* Ga3InAs3Sb (Cm): r2SCAN volume per atom 25.6 Å³/atom